First-principles data

With PBEsol, we obtain for Mo<sub>2</sub>RuNiSi<sub>2</sub> (F-43m) a density of states within about 0.4 eV of the Fermi level of 0.901 states/eV per atom, a spin polarisation near the Fermi level of 7.55 %, a largest spin moment on one atom of 0.471 μB and an energy relative to the R3m order of -0.602 meV/atom. With HSEsol, we obtain for FeCo<sub>4</sub>Pt<sub>6</sub>Mn (Pmm2) a density of states within about 0.4 eV of the Fermi level of 0.383 states/eV per atom, a spin polarisation near the Fermi level of -38.43 % and a largest spin moment on one atom of 4.196 μB. With r2SCAN, we obtain for Ir8Ni3 (C2/m) (+1.5% uniaxial strain along [001], other dimensions held) a density of states within about 0.4 eV of the Fermi level of 1.179 states/eV per atom, an energy relative to the unstrained cell of 4.540 meV/atom and a uniaxial stress, positive in tension of 7.252 GPa. With HSE06, we obtain for Al<sub>5</sub>GaAs<sub>5</sub>Se (P1) a density of states within about 0.4 eV of the Fermi level of 0.243 states/eV per atom. With PBEsol, we obtain for Lu8AsPS4 (Amm2) a density of states within about 0.4 eV of the Fermi level of 0.500 states/eV per atom. With r²SCAN+SOC, we obtain for VPdPt (Pmmm) a density of states within about 0.4 eV of the Fermi level of 0.744 states/eV per atom. Calculations on Cu<sub>3</sub>Ga<sub>3</sub>Se<sub>4</sub>Te<sub>2</sub> (Cm) with r²SCAN+D3(BJ) yield a density of states within about 0.4 eV of the Fermi level of 0.453 states/eV per atom. Calculations on ZrW<sub>2</sub>MoSe<sub>3</sub>S<sub>5</sub> (Pm) (+0.5% axial strain in the [100] direction) with optB88-vdW yield a density of states within about 0.4 eV of the Fermi level of 0.299 states/eV per atom. With LDA, we obtain for Sn<sub>7</sub>Ge<sub>4</sub>Si (P3m1) a density of states within about 0.4 eV of the Fermi level of 0.114 states/eV per atom. Calculations on Fe<sub>5</sub>Si<sub>7</sub> (I4mm) (-3% biaxial strain parallel to (001), zero out-of-plane strain) with PBEsol yield a density of states within about 0.4 eV of the Fermi level of 0.786 states/eV per atom, a spin polarisation near the Fermi level of -16.97 %, a largest spin moment on one atom of 0.391 μB and a mean in-plane stress, positive in tension of -16.57 GPa. Calculations on Sc2CrNi9 (P4/mmm) with AM05+SOC yield a density of states within about 0.4 eV of the Fermi level of 0.967 states/eV per atom, a largest spin moment on one atom of 1.287 μB and a largest orbital moment on one atom, in size of 0.015 μB. With MGGAC, we obtain for YbPt<sub>5</sub> (Cm) a density of states within about 0.4 eV of the Fermi level of 0.800 states/eV per atom. Calculations on Li<sub>2</sub>MgNi<sub>3</sub>H<sub>9</sub> (P-3m1) with rSCAN yield a density of states within about 0.4 eV of the Fermi level of 0.133 states/eV per atom. Calculations on TaNbSe (I4mm) with r²SCAN+D3(BJ) yield a density of states within about 0.4 eV of the Fermi level of 0.547 states/eV per atom and an energy relative to the P4mm order with 54% unlike pairs of -18.09 meV/atom. Calculations on CuPTe3 (P42/mnm) (-1.5% biaxial strain in the (001) plane) with r2SCAN yield a density of states within about 0.4 eV of the Fermi level of 0.441 states/eV per atom, an energy relative to the unstrained cell of 2.827 meV/atom and a mean in-plane stress, positive in tension of -1.145 GPa. With PBEsol, we obtain for Zn<sub>2</sub>AgS<sub>4</sub> (Fd-3m) a density of states within about 0.4 eV of the Fermi level of 0.818 states/eV per atom. With PBEsol+D3, we obtain for simple hexagonal Si (P6/mmm starting geometry) a density of states within about 0.4 eV of the Fermi level of 0.372 states/eV per atom. With BEEF-vdW, we obtain for Nb<sub>2</sub>Re<sub>2</sub>S<sub>5</sub>Te<sub>3</sub> (P3m1) ((0001) plane strained biaxially by -2%) a density of states within about 0.4 eV of the Fermi level of 0.725 states/eV per atom, an energy relative to the unstrained cell of 5.949 meV/atom and a mean in-plane stress, positive in tension of -2.419 GPa. With vdW-DF2, we obtain for NbVMo<sub>4</sub> (P2<sub>1</sub>/m) ((001) plane strained biaxially by +2.4%) a density of states within about 0.4 eV of the Fermi level of 0.636 states/eV per atom. Calculations on W<sub>4</sub>ReMo<sub>3</sub>Sn<sub>4</sub> (Amm2) ((100) plane strained biaxially by -0.75%) with r2SCAN yield a density of states within about 0.4 eV of the Fermi level of 0.394 states/eV per atom, an energy relative to the unstrained cell of 2.304 meV/atom and a mean in-plane stress, positive in tension of -2.723 GPa. With PBEsol, we obtain for LuY<sub>5</sub>Bi<sub>6</sub> (C2/m) a density of states within about 0.4 eV of the Fermi level of 0.173 states/eV per atom. Calculations on Cu<sub>7</sub>Ni (Fm-3m) with BEEF-vdW yield a density of states within about 0.4 eV of the Fermi level of 0.360 states/eV per atom. Calculations on Sc4LaZn (Pmma) with PBEsol yield a density of states within about 0.4 eV of the Fermi level of 1.724 states/eV per atom. Calculations on WHfS2Te2 (P-3m1) (-1% biaxial strain in the (0001) plane) with r2SCAN yield a density of states within about 0.4 eV of the Fermi level of 0.421 states/eV per atom.